DFT results

| Compound | Symmetry | System | Method | Remark | Result |
|---|---|---|---|---|---|
| a free-standing (001) film of 6 cation layers cut from polar orthorhombic (Pca21) HfO2 | - | polar axis c, with 1 × (O replaced by N on the positive face and H⁺ added on the negative face) per 26 Å² cell | HSE06 on r²SCAN+rVV10 geometries | this method missed its lab check; sensitive to the arrangement of H; the k-mesh can miss a band edge | ionization energy from the bulk VBM at the positive polar surface 8.20 eV; bulk-based ionization potential (IP) of the negative polar face 7.56 eV |
| low-density amorphous InGaZnO$_{4}$ (4.75 g/cm³) | - | O atom (bonded to 2 In and 1 Ga at 1.89 to 2.04 Å), defect-free quenched configuration #8 | r2SCAN | such values missed their lab check; a learned potential made the glass | C_Q(¹⁷O) 4.61 MHz; η (EFG) 0.27 |
| Cu(111) (clean surface) | - | ordered monolayer of the thiol C12H10S (R-SH → RS* + ½ H2, R = biphenyl-4-yl), coverage 5.21 molecules nm⁻², 2 per surface cell | rev-vdW-DF2 | without the metal adatoms that real thiolates bind | avg. no. of bonds to substrate 3 per molecule; average S–Cu bond length (molecule–surface) 2.31 angstrom |
| hydroxylated ($\bar{1}$11) face of monoclinic-phase ZrO$_{2}$ bearing 4.5 bridging OH groups per square nanometer | - | C atom (in C9H17N2Zr; bonded to H, 2 C and Zr; one of 5 alike) of the adsorbed product of the step O-H* + ZrCp(NMe2)3 → O-Zr(C5H5)(NMe2)2* + HNMe2, adsorbed at a surface density of 0.75 × 10¹⁴ per cm² | HSE06 ΔSCF on r²SCAN+rVV10 geometries | not checked against measurements; the product may have lower forms | core-level C 1s binding-energy shift (relative to C bonded to H, 2 C and Zr in gaseous ZrCp(NMe2)3) -0.64 eV |
| Ru | P6$_{3}$/mmc, No. 194 | substitutional tantalum impurity (TaRu) | LAK + defect scattering theory | - | isotropic average of the dilute-limit defect resistivity per at.% 3.12 μΩ cm per at.% |
| bare (110) face of molybdenum | - | reaction [C5H7O2]* + Mo(C6H6)2 → [C5H7O2]Mo(C6H6)* + C6H6 at a full inhibitor layer of acetylacetone (enol) (bound by Hacac → C5H7O2* + ½ H2; 3.3 per nm²), less one molecule per cell,, surface cell area 1.54 nm² | r²SCAN+rVV10 | not checked against measurements; from a constrained structure, not a true saddle; the constraint may raise the top | E$_{TS}$ − E$_{IS}$, with the adsorbed state as initial state (IS) 2.70 eV |
| an α-In2Se3-type monolayer of In2S3 | - | at -4% biaxial strain, uniform polarization reversal at fixed lattice | LDA | not checked against measurements | switching barrier 6.66 meV per 5-atom cell |
| an isolated pair of neutral Cl and Zn atoms | - | lowest electronic state found, head-on collision, by centre-of-mass energy | scalar-relativistic ωB97M-V | not checked against measurements | turning-point distance for a collision energy of 1 eV 1.659 angstrom; turning-point distance for a collision energy of 3 eV 1.575 angstrom; turning-point distance for a collision energy of 10 eV 1.408 angstrom; turning-point distance for a collision energy of 30 eV 1.194 angstrom; turning-point distance for a collision energy of 100 eV 0.921 angstrom; turning-point distance for a collision energy of 300 eV 0.701 angstrom |